Calculated properties

Task: estimate the ωB97X-D3(BJ) result for the gas-phase conversion of NbClF₄ to NbCl₂F₃ via protonolysis by HCl with release of HF.
Answer: length of the newly formed Nb–Cl bond in the first product 2.25 Å, Mayer bond order of the new Nb-Cl bond in the first product 1.12, Hirshfeld charge of Nb in the first product 0.96 e, d(H–F) of the new bond in the second product 0.93 Å and Mayer's bond order for the new hydrogen-fluorine bond in the second-listed product 0.97

Q: What does ωB97X-D3(BJ) give for the gas-phase conversion of Nb(NH₂)Cl₄ to Nb(NH₂)₂Cl₃ via protonolysis by NH₃ with release of HCl?
A: The Nb–Cl bond distance (reacting bond, first reactant) is 2.27 Å, the Nb-Cl Mayer BO (reacting bond, reactant 1) is 1.09, the Hirshfeld charge of Nb in the first reactant is 0.77 e, the length of the reacting H–N bond in the second reactant is 1.01 Å and the MBO of the reacting H–N bond in reactant 2 is 1.00.